DFT results

## amorphous InGaZnO4 (cooled at 270 K/ps), O atom (neighbours Ga at 1.80 Å (which has 4 O), Zn at 1.94 Å (4 O), In at 2.12 Å (5 O)), defect-free, quenched sample 2, 1 eV broadening, energy scale calibrated to ZnO's measured peak
r2SCAN with half a core hole results
remark: not checked against measurements; a learned potential made the glass
O K-edge absorption cross section at the 1st of 3 peaks: 0.98 Mb
X-ray absorption cross-section σ at the 2nd of 3 O K-edge peaks: 0.91 Mb
maximum cross-section of the 3rd of 3 peaks in the O K-edge absorption spectrum: 0.79 Mb

## non-crystalline In-Zn oxide of metal composition In:Zn = 1:3, O atom (neighbours Zn at 1.91 Å (which has 3 O), Zn at 2.06 Å (5 O), Zn at 2.13 Å (5 O), In at 2.16 Å (5 O)), defect-free, quenched sample 4, 1 eV broadening, energy scale calibrated to ZnO's measured peak
r2SCAN with a full core hole results
remark: not checked against measurements; a learned potential made the glass
O K-edge absorption cross section at the 1st of 4 peaks: 0.96 Mb
X-ray absorption cross-section σ at the 2nd of 4 O K-edge peaks: 0.92 Mb
maximum cross-section of the 3rd of 4 peaks in the O K-edge absorption spectrum: 0.83 Mb
oxygen K-edge X-ray absorption cross section at peak 4 of 4: 0.41 Mb

## non-crystalline In-Ga oxide of metal composition In:Ga = 1:1, O atom (neighbours In at 2.04 Å (which has 6 O), In at 2.14 Å (5 O), In at 2.15 Å (7 O); 3.4 Å from the defect) at an O vacancy (charge 0; the missing O was bonded to 1 In and 2 Ga; nearest metals Ga at 1.4 Å, Ga at 1.6 Å, In at 2.6 Å, In at 3.8 Å and In at 3.9 Å), 1 eV broadening, energy scale calibrated to ZnO's measured peak
r2SCAN with half a core hole results
remark: not checked against measurements; a learned potential made the glass
O K-edge absorption cross section at the 1st of 4 peaks: 1.38 Mb
X-ray absorption cross-section σ at the 2nd of 4 O K-edge peaks: 0.97 Mb
maximum cross-section of the 3rd of 4 peaks in the O K-edge absorption spectrum: 0.58 Mb
oxygen K-edge X-ray absorption cross section at peak 4 of 4: 0.41 Mb

## amorphous 1:1:2 indium-gallium-zinc oxide, O atom (neighbours Ga at 1.80 Å (which has 4 O), Ga at 1.96 Å (6 O), In at 2.09 Å (5 O)), defect-free, quenched sample 2, 1 eV broadening, energy scale calibrated to ZnO's measured peak
LAK with a full core hole on r2SCAN geometries results
remark: not checked against measurements; a learned potential made the glass
O K-edge absorption cross section at the 1st of 3 peaks: 0.97 Mb
X-ray absorption cross-section σ at the 2nd of 3 O K-edge peaks: 0.71 Mb
maximum cross-section of the 3rd of 3 peaks in the O K-edge absorption spectrum: 0.46 Mb

## amorphous 2:1:1 indium-gallium-zinc oxide, mean spectrum of 8 random O atoms, defect-free, quenched sample 2, 1 eV broadening, energy scale calibrated to ZnO's measured peak
LAK with a full core hole on r2SCAN geometries results
remark: not checked against measurements; a learned potential made the glass
O K-edge absorption cross section at the 1st of 2 peaks: 0.86 Mb
X-ray absorption cross-section σ at the 2nd of 2 O K-edge peaks: 0.73 Mb

## amorphous 1:3:6 indium-gallium-zinc oxide, O atom (neighbours Ga at 1.87 Å (which has 4 O), Zn at 1.90 Å (4 O), Zn at 1.95 Å (4 O), Zn at 2.21 Å (4 O)), defect-free, quenched sample 3, 1 eV broadening, energy scale calibrated to ZnO's measured peak
r2SCAN with a full core hole results
remark: not checked against measurements; a learned potential made the glass
O K-edge absorption cross section at the 1st of 3 peaks: 1.24 Mb
X-ray absorption cross-section σ at the 2nd of 3 O K-edge peaks: 1.21 Mb
maximum cross-section of the 3rd of 3 peaks in the O K-edge absorption spectrum: 0.34 Mb

## amorphous-phase In2O3, O atom (of a hydroxyl; neighbours In at 2.23 Å (which has 6 O), In at 2.28 Å (6 O), In at 2.38 Å (6 O), In at 2.58 Å (6 O); H at 0.970 Å; 0.97 Å from the defect) at interstitial H (charge +1; as a hydroxyl; nearest metals In at 2.5 Å, In at 2.5 Å, In at 2.6 Å, In at 2.7 Å and In at 2.8 Å), 1 eV broadening, energy scale calibrated to ZnO's measured peak
r2SCAN with half a core hole results
remark: not checked against measurements; a learned potential made the glass
O K-edge absorption cross section at the 1st of 2 peaks: 0.92 Mb
X-ray absorption cross-section σ at the 2nd of 2 O K-edge peaks: 1.47 Mb

## amorphous 10:1:1 indium-gallium-zinc oxide, O atom (neighbours Ga at 1.89 Å (which has 4 O), Zn at 2.17 Å (4 O), In at 2.18 Å (5 O), In at 2.32 Å (5 O); 2.42 Å from the defect) at an O vacancy (charge +2; the missing O was bonded to 2 In, 1 Ga and 1 Zn; nearest metals Zn at 1.9 Å, In at 2.3 Å, In at 2.5 Å, Ga at 2.5 Å and Ga at 3.6 Å), 1 eV broadening, energy scale calibrated to ZnO's measured peak
r2SCAN with a full core hole results
remark: not checked against measurements; a learned potential made the glass
O K-edge absorption cross section at the 1st of 3 peaks: 1.04 Mb
X-ray absorption cross-section σ at the 2nd of 3 O K-edge peaks: 0.95 Mb
maximum cross-section of the 3rd of 3 peaks in the O K-edge absorption spectrum: 0.54 Mb

## amorphous-phase Ga2O3, mean spectrum of 32 random O atoms, defect-free, 1 eV broadening, energy scale calibrated to ZnO's measured peak
r2SCAN with a full core hole results
remark: not checked against measurements; a learned potential made the glass
O K-edge absorption cross section at the 1st of 2 peaks: 1.14 Mb
X-ray absorption cross-section σ at the 2nd of 2 O K-edge peaks: 0.83 Mb

## amorphous 4:1:1 indium-gallium-zinc oxide, O atom (neighbours Ga at 1.83 Å (which has 5 O), In at 2.09 Å (6 O), In at 2.18 Å (5 O)), defect-free, quenched sample 3, 1 eV broadening, energy scale calibrated to ZnO's measured peak
r2SCAN with half a core hole results
remark: not checked against measurements; a learned potential made the glass
O K-edge absorption cross section at the 1st of 2 peaks: 0.79 Mb
X-ray absorption cross-section σ at the 2nd of 2 O K-edge peaks: 1.25 Mb

## amorphous 1:1:4 indium-gallium-zinc oxide, O atom (of a hydroxyl; neighbours Zn at 2.01 Å (which has 4 O), Zn at 2.09 Å (5 O), In at 2.21 Å (6 O); H at 0.974 Å; 0.97 Å from the defect) at interstitial H (charge +1; as a hydroxyl; nearest metals Zn at 2.3 Å, Zn at 2.5 Å, Zn at 2.5 Å, In at 2.6 Å and Ga at 2.7 Å), 1 eV broadening, energy scale calibrated to ZnO's measured peak
r2SCAN with a full core hole results
remark: not checked against measurements; a learned potential made the glass
O K-edge absorption cross section at the 1st of 2 peaks: 1.30 Mb
X-ray absorption cross-section σ at the 2nd of 2 O K-edge peaks: 0.57 Mb

## amorphous 5:1:6 indium-gallium-zinc oxide, O atom (neighbours Zn at 1.96 Å (which has 4 O), Zn at 2.02 Å (4 O), In at 2.09 Å (4 O), Zn at 2.10 Å (4 O); 2.3 Å from the defect) at an O vacancy (charge 0; the missing O was bonded to 2 In and 2 Zn; nearest metals Zn at 2.1 Å, In at 2.3 Å, Zn at 2.3 Å, In at 2.5 Å and Zn at 2.9 Å), 1 eV broadening, energy scale calibrated to ZnO's measured peak
LAK with a full core hole on r2SCAN geometries results
remark: not checked against measurements; a learned potential made the glass; it may ionize in a larger cell
O K-edge absorption cross section at the 1st of 3 peaks: 0.81 Mb
X-ray absorption cross-section σ at the 2nd of 3 O K-edge peaks: 0.79 Mb
maximum cross-section of the 3rd of 3 peaks in the O K-edge absorption spectrum: 0.53 Mb